Hf2GaC (11-20) surface (R-3m), 6.5 Å thick film
functional: HSE
remark: doubtful
density of states within about 0.2 eV of the Fermi level: 0.519 states/eV per atom

W2S3Se (Imm2)
functional: r2SCAN+D3(BJ)
lattice constant a: 3.199 Å
lattice constant b: 25.23 Å
lattice constant c: 5.537 Å

Zr3Ni4Ge2Si2 (C2/m), neutral nickel-on-germanium antisite defect, 33-atom supercell, referenced to the pure elements
functional: HSE
remark: doubtful: it includes the strain energy of another functional's geometry
formation energy: 1.87 eV

In2AlBSb4 (010) surface (Cm), 8.6 Å thick film
functional: r²SCAN
surface energy: 0.35 J/m2

Cu4Si2Te5Se (P1)
functional: revPBE0
calculated band gap: 1.61 eV

CaZrGe2O7 (C2)
functional: MACE-MPA-0 (machine-learned potential)
formation energy: -2.61 eV/atom

TiV2NiSi2 (11-20) surface (R-3m), 5.5 Å thick film
functional: GGA-PBEsol
work function: 4.21 eV

zircon-type ytterbium orthovanadate (100) surface, 3.5 Å thick film
functional: r²SCAN
largest spin moment on one atom: 0.892 μB

ZrRh6Ge4 (P-6m2)
functional: MACE-MPA-0 (machine-learned potential)
bulk modulus: 190 GPa

Rb2PdF3Cl (110) surface (Amm2), 5.3 Å thick film
functional: GGA-PBEsol
calculated band gap: 1.59 eV

La8Ir3Te4Se (R-3m)
functional: rev-vdW-DF2
density of states within about 0.4 eV of the Fermi level: 0.675 states/eV per atom

ZrTi2SiO8 (Cmmm), (010) surface, 9.7 Å film
functional: SevenNet-l3i5 (machine-learned potential)
surface energy: 0.60 J/m2